Li2TaNbS6 in R-3
functional: SevenNet-l3i5 (machine-learned potential)
elastic stiffness constant C44: 39.42 GPa
Hill-averaged Poisson ratio: 0.268
polycrystalline longitudinal sound velocity: 4.815 km s⁻¹
speed of sound (shear waves, polycrystal): 2.711 km s⁻¹
Debye characteristic temperature from elastic data: 336.0 K

Au4PF in P-43m
functional: PET-MAD-S 1.6 (machine-learned potential)
remark: without LO-TO splitting
highest Γ-point phonon frequency: 444 cm-1

Ga4Al3PAs6 in R3m
functional: DFT-PBEsol
calculated Eg^dir: 0.766 eV

Au2CuSn3 in C2/m, -2.4% biaxial strain in the (100) plane
functional: BLYP
calculated E_gap: 0.00 eV

LaBiAl2O6 in R32
functional: DFT-r2SCAN
volume per atom: 10.8 Å3/atom

Ge3Si3N8 in Pm, +1.5% biaxial strain in the (100) plane, other dimensions held
functional: PBE+D3(BJ)
calculated Eg^dir: 3.016 eV

GeBi2Sb2I2 in R-3m, -0.8% biaxial strain in the (0001) plane
functional: rev-vdW-DF2
average electron effective mass: 0.09 mₑ

NaSnN in P63mc, -3% uniaxial strain along [0001]
functional: DFT-PBEsol
static dielectric constant: 13.3

Y2Si2O7 in P21/m, -2% uniaxial strain along [100]
functional: revPBE
remark: doubtful
directional harmonic mean hole mass ⟨1/mh*⟩⁻¹: 4.189 mₑ

KBiRu2O6 in P4/mmm
functional: DFT-PBEsol
ΔHf: -1.19 eV per atom

LuInN2 in P4/mmm
functional: PET-OMAD-S (machine-learned potential)
ΔHf: -0.71 eV per atom

ThCr2Si2-type BaRh2As2, +2% uniaxial strain along [100]
functional: DFT-r2SCAN
volume per atom: 21.6 Å3/atom